DFT results

We ran HSEsol on the (10-10) surface of Ti6CuGa2 (space group P-62m) (18.8 Å film) and found that its workfunction is 4.08 eV.

When the (100) orthorhombic ScTiN surface (space group Pnma) (8.0 Å film) is calculated with r2SCAN+D3(BJ) (remark: doubtful: the cells may differ in a second way, such as a distortion that only some of them made, so their differences needn't come from the stated change), the workfunction is 3.22 eV.